* surface-fluorinated bixbyite In2O3(111) (F coverage: 3.4 atoms/nm²), ligand transfer F* + Al(CH3)3 → CH3* + AlF(CH3)2, which hands CH3 to a top In atom (originally bonded to 3 O and 3 F; already with 2 CH3 in place of as many F; already 2.7 Å from its original site), 1.78 nm² cell: ωB97M-V//r2SCAN+rVV10 (remark: r2SCAN+rVV10 missed its lab check on barriers; a higher saddle may lie on the way) transition-state energy vs. reactants at infinite separation -1.05 eV
* beta-gallium oxide (space group C2/m, monoclinic), Ca_Ga-Va_Ga complex, charge -1, spin 1/2, on the Ga site with 4 O at a mean 1.84 Å and the Ga site with 6 O at a mean 2.00 Å, about C1 symmetry, nucleus: Ga with 6 O at 1.93 to 2.18 Å, 2.18 Å from the atom with the most spin: PBEsol on HSE06 geometries nuclear quadrupole coupling constant (NQCC) of gallium-69 20.0 MHz, Voronoi spin population of the atom 0.002 electrons
* In-Ga-Zn oxide (amorphous, 4:2:3 metal atomic ratio), O atom (bonded to 2 In and 2 Zn; 2.62 Å from the defect) at an O vacancy with one H 3.5 Å away (charge -1; as H on metal; the missing O was bonded to 3 In and 1 Zn; the metals nearest to the vacant site are In at 1.9 Å, In at 2.2 Å, In at 2.2 Å, In at 2.4 Å and Zn at 2.9 Å): r²SCAN (remark: such values missed their lab check; a learned potential made the glass; it may ionize in a larger cell; metals trap two of the electrons, and in HSE06 such forms are almost never as stable as charge +1) ¹⁷O quadrupolar coupling constant C_Q 2.94 MHz, η_Q 0.80
* tetragonal (P42/nmc) Hf0.5Zr0.5O2 with uncompensated vacancies on 3.12% of the O sites, clamped to the polar phase's (111) plane at 0% biaxial strain, in its own lowest orientation, one quasi-random Hf16Zr16O62 cell: r2SCAN+rVV10 mean Hf bond length 2.136 Å
* HCO adsorbed on a Ru(10-15) slab already carrying 1.2 chd per nm², 1.69 nm² cell, chd: 1,3-cyclohexadiene: rev-vdW-DF2 closest C(ads)–Ru(surf) contact 2.08 Å, closest H(ads)–Ru(surf) contact 1.88 Å, closest O(ads)–Ru(surf) contact 2.17 Å, d(C–H) in the adsorbate 1.21 Å, d(C–O) in the adsorbate 1.37 Å
* alpha-alumina (space group R-3c, rhombohedral), C_Al-Ga_Al complex, charge +2, spin 1/2, about C1 symmetry, nucleus: Al with 6 O at 1.83 to 1.97 Å, 1.86 Å from the atom with the most spin: r2SCAN on HSE06 geometries ²⁷Al quadrupolar coupling constant -2.31 MHz, Voronoi spin population of the atom -0.008 electrons
* SiCl2SiCl3 adsorbed on the Si/Ti-terminated Ti5Si3(0001) surface: rev-vdW-DF2 (remark: the program warned about an electronic state; some starts fell apart, so it may be short-lived) closest Cl(ads)–Ti(surf) contact 2.54 Å, closest Si(ads)–Ti(surf) contact 2.59 Å, r_max(Cl–Si), adsorbate-internal bonds 2.21 Å, d_Si–Si of the adsorbed species 2.38 Å
* SiH3N(CH3)2 adsorbed on Si-terminated C54-TiSi2(111) precovered with 4.4 CH3CH(CH3)O per nm², 1.36 nm² cell: rev-vdW-DF2 (remark: the surface itself rearranges; the layer rearranges into a lower form than its reference; an adsorbed state may be short-lived; it may split as it lands; the search may have missed a lower arrangement of the layer) d(C–N) in the adsorbate 1.46 Å, d(N–Si) in the adsorbate 1.73 Å, r_max(Si–H), adsorbate-internal bonds 1.50 Å
* subsurface interstitial O under the Al-terminated θ-CuAl2(001) surface, the most weakly bound atom of an adsorbed layer of 5.5 O atoms/nm² (4 per cell), with the others left on the surface, most stable site 2.15 to 5 Å deep: rev-vdW-DF2 O height above the topmost atoms of the clean surface -3.66 Å, O–Al nearest-neighbour distance 1.87 Å, minimum separation between this O and the remaining O adatoms 5.86 Å, QTAIM charge of O -1.83 e
* Ga(OH)F(H2O)-NHGa(OH)2(H2O) cluster model of GaN at the second transition state of Ga–N cleavage by HF(aq) with H3O⁺(aq), 3 further explicit waters, etchant at 1 mol/L, its parts already together, a path on which the metal first binds the new group; at this point: Ga-N breaks and H transfer: ωB97M-V/SMD//B3LYP-D4 Ga–N(leaving group) Wiberg bond index 0.12, intrinsic atomic orbital partial charge on the central gallium atom 1.42 e, leaving-nitrogen IAO charge -0.98 e
* hafnon (hafnium silicate), N_O-Ti_Hf complex, charge 0, spin 1/2, about Cs symmetry, nucleus: O with 1 Si at 1.63 Å and 2 Hf at 2.11 to 2.28 Å, 2.86 Å from the atom with the most spin, mean of 2 alike: PBEsol on HSE06 geometries isotropic hyperfine parameter a for ¹⁷O -5.24 MHz, axial component of the ¹⁷O hyperfine tensor, (A∥ − A_iso)/2 -3.98 MHz, Voronoi spin population of the atom 0.024 electrons
* clean Co(0001) surface, 0.63 nm² cell: rev-vdW-DF2//r2SCAN+rVV10 work function Φ 5.24 eV
* zinc-blende InP (space group F-43m), interstitial As, neutral, 1 unpaired electron, 1e20 defects/cm³: r2SCAN + T-matrix and Boltzmann transport (remark: this method missed its lab check; leaves out scattering by the defect's spin or reorientation; its structure depends on the supercell's size) mean phonon scattering rate at 0.5 THz due solely to defect-induced IFC changes 0.46 ns⁻¹, mean phonon scattering rate at 1 THz due solely to defect-induced IFC changes 41 ns⁻¹, mean phonon scattering rate at 1.5 THz due solely to defect-induced IFC changes 86 ns⁻¹, mean phonon scattering rate at 2 THz due solely to defect-induced IFC changes 74 ns⁻¹, mean phonon scattering rate at 3 THz due solely to defect-induced IFC changes 47 ns⁻¹
* monoclinic zirconia, Ga_Zr-Va_O complex, charge -2, spin 1/2, on the O site with 3 Zr at a mean 2.09 Å, about C1 symmetry, nucleus: Zr with 6 O at 2.11 to 2.26 Å, with the most spin: PBEsol on HSE06 geometries (remark: hardly checked against measurements for such a metal; the orbital term is left out, and may be large; the isotropic part lacks core polarization) Zr-91 spin-dipolar hyperfine constant A_dip (A∥ = A_iso + 2A_dip) 9.97 MHz
* a Si dangling bond (backed by three Si) with B in place of the Si near the interface of SiO2 on Si0.75Ge0.25(001) strained to Si, 0.8 Å into the Si0.75Ge0.25 from interface 2: r²SCAN (remark: one site in one model; the same calculation in HSE06 missed its lab check) E_t − E_v (0/-1), Si0.75Ge0.25 0.30 eV
* V_N + 2H defect close to the Si3N4/Si(001) interface, 2.1 Å into the amorphous Si3N4 from interface 1: TASK (remark: one site in one model; one charge is only metastable; the passivant doesn't stay bonded at the defect; the same calculation in HSE06 missed its lab check) (+2/+1) charge transition level above the Si VBM -1.48 eV